crystal	space group	functional	atomic volume [Å³ per atom]
Zn6Se4TeS	C222, orthorhombic	DFT (LDA)	21.9
Ga5P3As2	C2, monoclinic	CHGNet 0.3.0 (machine-learned potential)	21.9